{"formula": "orthorhombic RbO2 (rubidium oxide)", "sg": "Immm, #71", "xc": "DFT (r2SCAN)", "pressure derivative of the band gap [meV/GPa]": -56.9, "theoretical bandgap volume deformation potential αV [eV]": 1.32, "theoretical derivative of the smallest direct gap with respect to ln V [eV]": 0.46, "fractional change in magnetic moment per fractional change in volume": 0.04, "bulk modulus under hydrostatic loading [GPa]": 23.3}
{"formula": "monoclinic Sr3CuSn3 intermetallic", "sg": "C2/m, #12", "xc": "DFT (r2SCAN)", "DOS at the Fermi level [per eV per atom]": 0.29}
{"formula": "orthorhombic CoMoTeO6", "sg": "P21212, #18", "xc": "r2SCAN+U+rVV10", "rigidity modulus [GPa]": 35.6, "Young's modulus of elasticity [GPa]": 91.6, "ν": 0.29, "calculated density [g cm⁻³]": 5.44, "bulk modulus under hydrostatic loading [GPa]": 64.2, "universal anisotropy index (5G_V/GR + KV/KR − 6)": 1.3}
{"formula": "orthorhombic MoGaAl4 intermetallic", "sg": "Cmc21, #36", "xc": "DFT (r2SCAN)", "wavelength of the reflectance dip [nm]": 580, "reflectance at the dip minimum [%]": 52}
{"formula": "tetragonal Sc2CuAu intermetallic", "sg": "P4/mmm, #123", "xc": "DFT (r2SCAN)", "wavelength of the reflectance dip [nm]": 480, "reflectance at the dip minimum [%]": 27}
{"formula": "orthorhombic La3Sb2S", "sg": "Immm, #71", "xc": "r2SCAN+rVV10", "DOS at the Fermi level [per eV per atom]": 0.34}
{"formula": "orthorhombic ZrNb14W intermetallic", "sg": "Cmmm, #65", "xc": "DFT (r2SCAN)", "N(EF) with SOC [per eV per atom]": 1.36, "cohesive energy including spin-orbit coupling [eV per atom]": 6.35}
{"formula": "trigonal Rb2NaGaCl6 (rubidium sodium gallium chloride)", "sg": "P-3m1, #164", "xc": "r2SCAN+rVV10", "energy separation ΔE to the next valence band [eV]": 0.04}
{"formula": "tetragonal ThPd6Hg intermetallic", "sg": "P4/mmm, #123", "xc": "DFT (r2SCAN)", "volume per atom [Å³/atom]": 17}
{"formula": "trigonal Ca5Ta4O15 (calcium tantalum oxide)", "sg": "P-3c1, #165", "xc": "DFT (r2SCAN)", "bulk-to-shear modulus ratio": 1.86, "speed of sound (longitudinal) [km/s]": 6.45, "shear-wave speed cs [km/s]": 3.61, "Debye velocity [km/s]": 4.02, "θ_Debye [K]": 517, "minimum lattice contribution to the thermal conductivity [W m⁻¹ K⁻¹]": 1.4}
{"formula": "monoclinic AgAsSeS", "sg": "Pm, #6", "xc": "DFT (r2SCAN)", "wavelength of the reflectance dip [nm]": 460, "reflectance at the dip minimum [%]": 35}
{"formula": "hexagonal NaZn4Sb3 (sodium zinc antimonide)", "sg": "P63/mmc, #194", "xc": "DFT (r2SCAN)", "mean Bader effective charge QB of Na [e]": 0.85, "mean Bader effective charge QB of Zn [e]": 0.35, "mean Bader effective charge QB of Sb [e]": -0.74}